{"compound": "rutile-structured TiO2 with 1 lanthanum substituted for titanium and 1 interstitially incorporated lithium per 16 formula units", "system": "lowest-energy arrangement identified, unstressed, P1, a ≤ b in the ideal rutile setting, single-domain constant-strain response at 0 K", "method": "GGA-PBEsol", "remark": "the same calculation in r2SCAN+rVV10 missed its lab check; the rutile cell is partly reconstructed; the rutile cell can't hold a distortion that may lower it; a very soft mode makes the permittivity uncertain along one axis; the cell is polar, so this may be a frozen ferroelectric's response; undoped rutile TiO2 comes out much too soft", "average total (electronic + ionic) dielectric constant": 266, "static dielectric constant along a": 285, "static permittivity εb": 166, "static εr along c": 345}
{"compound": "Co(Me-amd)2 adsorbed on Co/Si-terminated CoSi(100) precovered with 2.6 N(CH3)2 per nm²", "system": "1.56 nm² cell, Me-amd: N,N'-dimethylacetamidinate", "method": "rev-vdW-DF2", "shortest Co–Si bond length between adsorbate and surface [angstrom]": 2.21, "nearest-neighbour distance from adsorbate Co to surface Co [angstrom]": 2.54, "shortest N–Co bond length between adsorbate and surface [angstrom]": 1.96, "shortest N–Si bond length between adsorbate and surface [angstrom]": 1.88, "longest intra-adsorbate Co-N bond length [angstrom]": 2.25, "longest intra-adsorbate C-N bond length [angstrom]": 1.47}
{"compound": "one Ga atom adsorbed on the (0001) face of Ru whose fcc hollows are saturated with H", "method": "transition-state theory on RPBE with r2SCAN+rVV10's prefactor", "remark": "the same calculation in r2SCAN+rVV10 missed its lab check on barriers; only a scale, as the barrier is under 3 kT", "single-path hopping rate in the most favourable direction at 25 °C [s⁻¹]": 1.3e+11, "single-path hopping rate in the most favourable direction at 100 °C [s⁻¹]": 2.2e+11, "single-path hopping rate in the most favourable direction at 250 °C [s⁻¹]": 3.8e+11, "single-path hopping rate in the most favourable direction at 400 °C [s⁻¹]": 5.3e+11}
{"compound": "RhAl", "space_group": "Pm-3m", "system": "randomly placed Mg atoms on Al sites, 11.8 per 100 lattice sites, or 24% of the Al sites", "method": "GGA-PBEsol", "DOS at EF [states/(eV atom)]": 0.20}
{"compound": "CdMg3Te4", "space_group": "P-43m, No. 215", "system": "Ti_Cd defect, ordered alloy", "method": "r2SCAN+rVV10 with HSE06 band edges", "remark": "spin-orbit coupling matters here, and is left out; less sure for a partly filled d or f shell; the host's gap may be too narrow; this method missed its lab check", "(2+/+) double donor level above the valence band [eV]": 0.48, "(2+/+) double donor level below the conduction band [eV]": 2.27, "(+/0) donor level above the valence band [eV]": 1.28, "(+/0) donor level below the conduction band [eV]": 1.48}
{"compound": "clean diamond(100) in the symmetric-dimer (2×1) structure", "system": "C atom (in CH3; bonded to 3 H, and to C of the surface) of reacted SiMe3(NMe2) (split into C4H12NSi (on C) and CH3 (on C)), surface concentration Γ = 0.99 nm⁻²", "method": "PBEsol ΔSCF on r2SCAN+rVV10 geometries", "remark": "not checked against measurements; other products may be lower", "C 1s core-level shift relative to C bonded to 3 H and one Si in gas-phase SiMe3(NMe2) [eV]": 0.09}
{"compound": "gaseous RuO2I", "system": "name: iododioxoruthenium", "method": "binary-encounter-Bethe (BEB) theory on Hartree-Fock orbitals with an ωB97M-V threshold", "remark": "not checked against measurements; Hartree-Fock's electronic state differs from DFT's, so it's rougher", "total electron-impact ionization cross section at 10 eV [Å²]": 0.0101}
{"compound": "amorphous In-Ga-Zn oxide (In:Ga:Zn = 1:3:6)", "system": "Zn atom (bonded to 4 O; 3.24 Å from the defect) at an O vacancy holding one H (charge +1; as H on metal; the missing O was bonded to 4 Zn; nearest metals Zn at 2.0 Å, Zn at 2.0 Å, Zn at 2.9 Å, Zn at 2.9 Å and Zn at 3.3 Å)", "method": "LAK on r2SCAN geometries", "remark": "such values missed their lab check; a learned potential made the glass", "C_Q(⁶⁷Zn) [MHz]": 22.0}